1. ruthenium disulphide (space group Pnnm, no. 58), temperature: 300 K: r2SCAN force from third-order IFCs as % of that from second-order IFCs at classical thermal displacements 10, 100 × τ_4ph⁻¹/τ_total⁻¹ for heat-carrying modes 2, percentage of lattice thermal conductivity from wave-like tunnelling 0.00
2. In2AlVO6 (indium aluminum vanadium oxide) (space group R3, no. 146): r2SCAN+U ω_max 693 1/cm, highest zone-centre LO frequency 682 1/cm, DOS-weighted average phonon frequency ω_av 374 1/cm, Debye temp. (from avg. phonon frequency) 717 K, largest gap in the phonon spectrum 20 1/cm, zero-point vibrational energy (ZPVE) 69.5 meV/atom
3. C12H12F4O8Zn (space group P-1), holes: r2SCAN+SOC (remark: The holes are so heavy that they may hop rather than move in bands, which the calculation assumes) 600 K Seebeck coefficient when doped to 1e+18 carriers per cubic centimeter 759 μV K⁻¹, 600 K Seebeck coefficient when doped to 1e+19 carriers per cubic centimeter 561 μV K⁻¹, 600 K Seebeck coefficient when doped to 1e+20 carriers per cubic centimeter 362 μV K⁻¹, 600 K Seebeck coefficient when doped to 1e+21 carriers per cubic centimeter 158 μV K⁻¹
4. vacancy-ordered double perovskite caesium hafnium iodide: r2SCAN+rVV10 and r2SCAN frequency of the strongest IR mode 154 1/cm, integrated IR intensity (strongest peak) 516 km/mol, ΣI_IR 699 km/mol, maximum polar LO phonon wavenumber 172 1/cm
5. Y3In3HfSe8 (yttrium indium hafnium selenide) (space group R-3m, no. 166), electrons in the conduction band: r2SCAN+SOC (remark: The undoped crystal's own electrons and holes change the coefficient by 10 μV/K or more up to 10¹⁹ per cm³ at 600 K and up to 10¹⁹ at 900 K, and the second set's often at heavier doping and lower temperature too. Those values, of which some even have their sign reversed, hang on the gap, and on giving electrons and holes the same relaxation time. r2SCAN usually makes a gap too narrow. HSE06 gives these bands a gap of 0.60 eV) 900 K Seebeck coefficient when doped to 1e+18 carriers per cubic centimeter 90 μV K⁻¹, 900 K Seebeck coefficient when doped to 1e+19 carriers per cubic centimeter -90 μV K⁻¹, 900 K Seebeck coefficient when doped to 1e+20 carriers per cubic centimeter -217 μV K⁻¹, 900 K Seebeck coefficient when doped to 1e+21 carriers per cubic centimeter -85 μV K⁻¹
6. CaZrV2O8 (space group I-4m2): r2SCAN second-order elastic constant C11 262 GPa, second-order elastic constant C12 54.9 GPa, second-order elastic constant C13 91.6 GPa, second-order elastic constant C33 351 GPa, second-order elastic constant C44 48.3 GPa, second-order elastic constant C66 22.1 GPa
7. Ni2P2S3Se3 (space group P1, no. 1), temperature: 300 K: r2SCAN+rVV10 frequency at 50% cumulative lattice thermal conductivity 41 1/cm, frequency at 90% cumulative lattice thermal conductivity 83 1/cm
8. BaIrGe3 (barium iridium germanide) (space group I4mm, no. 107): r2SCAN r.m.s. band velocity at the Fermi level 0.62 ×10⁶ m/s, electron–phonon coupling-weighted log-average phonon energy ħω_log 14 meV, α²F(ω)/ω-weighted RMS phonon energy 16 meV, electron-phonon coupling constant λ times mean square phonon energy 99 meV², phonon energy at which the cumulative electron-phonon coupling λ(ω) reaches half its total 14 meV, energy of the highest-frequency phonon mode 28 meV
9. intermetallic HfRhIrZn (space group F-43m, no. 216): r2SCAN free-carrier plasma frequency 2.7 eV, r.m.s. band velocity at the Fermi level 0.66 ×10⁶ m/s, spin-summed Fermi-level DOS 0.10 per eV per atom, dimensionless electron–phonon coupling (EPC) strength λ 0.06, transport EPC parameter 0.06, phonon energy at 50% of the integrated transport EPC strength λ_tr 14 meV
10. MgNiO9Ti3Zn (space group P3, no. 143): r2SCAN+U and HSE06 second-order elastic constant C11 347 GPa, second-order elastic constant C12 164 GPa, second-order elastic constant C13 110 GPa, second-order elastic constant C33 282 GPa, second-order elastic constant C44 67.4 GPa, second-order elastic constant C14 -14.9 GPa
11. CaCuO2 (space group P4/mmm), at 300 K: r2SCAN median mean free path of heat-carrying phonons 10 nm, median v_g of heat-carrying phonons 4.0 km s⁻¹, κ-weighted median phonon relaxation time 2.8 ps
12. HfPd5Si (hafnium palladium silicide) (space group P4/mmm, no. 123): r2SCAN (remark: without LO-TO splitting) ω_max(Γ) 345 1/cm
13. MgFe2SnO6 (magnesium iron tin oxide) (space group R3, no. 146), temperature: 600 K: r2SCAN+U frequency at 50% cumulative lattice thermal conductivity for 100 nm grains 89 1/cm, frequency at 90% cumulative lattice thermal conductivity for 100 nm grains 237 1/cm
14. K2NaFeF6 (potassium sodium iron fluoride) (space group Fm-3m, no. 225): r2SCAN+U (remark: has imaginary modes; without LO-TO splitting) ω_max(Γ) 549 1/cm
15. Ti2Ni2AlSb (titanium nickel aluminum antimonide) (space group I-42d, no. 122): HSE06+SOC thermoelectric power of the undoped crystal at 600 K with density-of-states scattering -656 μV K⁻¹, thermoelectric power of the undoped crystal at 900 K with density-of-states scattering -455 μV K⁻¹
16. Ca2MnGaS5 (calcium manganese gallium sulfide) (space group Cmc21, no. 36), temperature: 600 K: r2SCAN κ_ph ∥ a 2.4 W m⁻¹ K⁻¹, κ_ph ∥ b 0.76 W m⁻¹ K⁻¹, lattice thermal conductivity κ_l in the c direction 0.86 W m⁻¹ K⁻¹
17. HZO (space group I41md, no. 109): r2SCAN single-axis rms displacement u_rms (Hf, 0 K) 0.029 Å, single-axis rms displacement u_rms (Zr, 0 K) 0.034 Å, single-axis rms displacement u_rms (O, 0 K) 0.055 Å
18. calcium hexafluorophosphate (space group P-4m2, no. 115): r2SCAN and r2SCAN+rVV10 max. electronic part of the linear EO coefficient r 0.43 pm/V
19. Sr3Cu2Zn2As4 (strontium copper zinc arsenide) (space group P-3m1, no. 164), temperature: 300 K: r2SCAN frequency at 50% cumulative lattice thermal conductivity for 100 nm grains 65 1/cm, frequency at 90% cumulative lattice thermal conductivity for 100 nm grains 135 1/cm
20. Na14Cd2O9 (sodium cadmium oxide) (space group P-3, no. 147): r2SCAN Froehlich coupling parameter of the electron polaron 1.80, electron polaron binding energy E_p 93 meV, polaron mass for electrons 0.49 m₀, Fröhlich polaron coupling constant for holes 10.3, average LO phonon energy 50 meV
21. Mg2HgZnS4 (magnesium mercury zinc sulfide) (space group I-42m, no. 121): HSE06 high-frequency relative permittivity 4.86, refr. index 2.20, birefringence 0.065, reflectivity below the band gap 0.141, α_e 24.3 Å³ per formula unit
22. F2GeO (space group Pnna, no. 52): r2SCAN+rVV10 (remark: without LO-TO splitting) ω_max(Γ) 916 1/cm
23. La3BeInS7 (lanthanum beryllium indium sulfide) (space group P63, no. 173): r2SCAN root-mean-square displacement of sulfur along the c axis at 298 K 0.097 Å, root-mean-square displacement of sulfur perpendicular to the c axis at 298 K 0.096 Å
24. BaZnB2O5 (space group C2): r2SCAN heat of formation -2.61 eV per atom